Computed values

Compound  Symmetry  Case  Method  Remark  Result  measured
TiAsCl  P3m1  -  PBE+D3(BJ)  -  cell volume per atom 20.3 Å^3/atom  -
(010)-oriented AlNiCoAs surface  Pmc2₁  5.7 Å film  AM05  -  work function 4.07 eV  -
Mg2ZnO3  Immm  -  DFT-PBEsol  doubtful: it includes the strain energy of another functional's geometry  formation energy -2.35 eV atom⁻¹  -
TaNbCTe  Imm2  (100) surface, 8.0 Å film  PET-MAD-S 1.6 (machine-learned potential)  -  surface energy 1.16 J m-2  -
TiHf₂SiO₈  I-4m2  -  DFT (LDA)  -  cell parameter a 6.605 Å; c-axis length 6.107 Å; calculated density 6.993 g/cm³; mean distance to the closest neighbouring atom 1.769 Å; average distance d_avg from Ti to the 4 nearest atoms 1.775 Å  -
(11-20)-oriented Cu₃Ni surface  R-3m  7.5 Å film  DFT-PBE  -  calculated energy band gap 0.00 eV  bulk Cu0.75Ni0.25 (alloy, Fm-3m): band gap = 0 eV (metallic, no gap)
Ge2SiC  P3m1  Mn substituting for Si (next to 4 C), 1 in 8  DFT (LDA)  -  average DOS within approximately ±0.4 eV of the Fermi level 0.180 states/eV per atom; spin polarization P close to the Fermi level 11.87 %; total magnetic moment per cell 4.372 μB; largest local magnetic moment (spin contribution) 3.538 μB  -
2H-SiC  P63mc  neutral C-on-Si antisite, 36-atom cell, C-rich  DFT-PBEsol  doubtful: it includes the strain energy of another functional's geometry  formation energy E_f 2.98 eV  -
ordered In₀.₅Ga₀.₂₅Al₀.₂₅As  Cm  -  PET-OMAD-S (machine-learned potential)  -  cell volume per atom 25.5 Å^3/atom  -
ordered Pt₂Ge₀.₅Si₀.₅  Cmmm  neutral antisite silicon on the germanium sublattice (Si_{Ge}), 24-atom cell, from the pure elements  DFT-PBE  -  formation energy E_f -1.02 eV  -
(010)-oriented VNbO₅ surface  Cm  5.5 Å film  r2SCAN+rVV10  -  calculated energy band gap 2.07 eV  -
(110)-oriented zinc-blende mercuric selenide surface  F-43m  11.1 Å film  RPBE  -  ionization potential (IP) 5.19 eV  HgSe (F-43m): ionisation energy = 5.8 eV (photoelectric threshold)
(11-20)-oriented Hg₂MgS₂Se surface  P3m1  8.5 Å film  DFT-PBE  -  electron affinity χ 4.61 eV  -
Ti₂ZrN₃  P2/m  neutral missing titanium atom (V_{Ti}) (site 3 of 3), 24-atom cell  DFT (LDA)  -  average DOS within approximately ±0.4 eV of the Fermi level 0.354 states/eV per atom  -
CdPbSSe  R3m  -  DFT-PBE  -  cell parameter a 4.147 Å; c-axis length 20.30 Å; calculated density 7.097 g/cm³; mean distance to the closest neighbouring atom 2.868 Å; shortest interatomic distance 2.786 Å  -
Pd₂LaGe₂  I4/mmm  strontium replacing lanthanum (Sr_{La}), 1 in 5  DFT-r2SCAN  -  ΔE_sub 0.87 eV  -
PtPdGeSi  Pmn21  (100) surface, 3.6 Å film  DFT-PBE  -  surface energy 0.92 J m-2  -
WMoSe3Te  P3m1  -  vdW-DF  -  calculated widest band gap in the vicinity of the Fermi level 0.276 eV; calculated energy gap between occupied and unoccupied states 0.276 eV  -
Sc4InN5  C2/m  (100) surface, 4.6 Å film  DFT-PBEsol  -  work function 3.67 eV  -
(010)-oriented monoclinic zirconium dioxide surface  P2₁/c  5.2 Å film  DFT-PBEsol  -  mean distance to the closest neighbouring atom 1.973 Å; film thickness t from the outermost nuclear positions 4.141 Å; shortest interatomic distance 1.925 Å  -
ordered Zr₀.₅Ti₀.₅Si  P2₁/m  -  PET-OMAD-S (machine-learned potential)  -  formation energy -0.91 eV atom⁻¹  -
chromium metal (Cr)  -  (001)-oriented film, about 10 Å thick, with Ni for the outermost Cr  WC  doubtful  magnetization M 0.13 μB/atom  -
corundum V2O3  R-3c  (0001) surface, 9.5 Å film  DFT-PBEsol  -  mean distance to the closest neighbouring atom 1.877 Å; film thickness t from the outermost nuclear positions 8.292 Å; shortest interatomic distance 1.768 Å  -
(110)-oriented zinc-blende cadmium sulphide surface  F-43m  12.4 Å film  SCAN  -  ionization potential (IP) 6.28 eV  CdS (phase not stated): ionisation energy = 6.7 eV (single crystal, (110) face, 1x1 surface)
ordered W₀.₇₅Mo₀.₂₅S₂  P-6m2  phosphorus replacing sulfur (P_{S}) (site 1 of 4), 1 in 24  GFN1-xTB (tight binding)  doubtful: it relaxed to a cell whose proportions differ from the given one's by over 8%  calculated energy gap between occupied and unoccupied states 0.000 eV  -
(11-20)-oriented CuAl surface  P-6m2  6.9 Å film  DFT-PBEsol  -  work function 4.23 eV  -
ordered In₀.₅Ga₀.₅N  P3m1  neutral missing indium atom (V_{In}) (site 1 of 3), 36-atom cell  DFT (LDA)  -  total magnetic moment per cell 2.999 μB; largest local magnetic moment (spin contribution) 0.260 μB  -
ordered Si₁.₂₅Ge₁.₇₅N₄  P1  -  SevenNet-0 (machine-learned potential)  -  compression modulus 176 GPa  -
SnVSSe₃  Cm  ultrathin sheet, 1 layer  DFT-PBE  -  average DOS within approximately ±0.2 eV of the Fermi level 0.457 states/eV per atom; spin polarization P close to the Fermi level 55.88 %; largest local magnetic moment (spin contribution) 0.914 μB  -
germanium (Ge)  -  (111) slab, 19.7 Å film, hydrogen-capped  DFT-PBEsol  -  electron affinity χ 4.10 eV  -
boron nitride (BN)  P-6m2  neutral missing nitrogen atom (V_{N}) (site 1 of 2), 48-atom cell  DFT-r2SCAN  -  total magnetic moment per cell 1 μB; largest local magnetic moment (spin contribution) 0.050 μB  -
full-Heusler Ru₂CrSi  -  -  DFT-PBE  not the ground state  calculated energy band gap 0.00 eV  -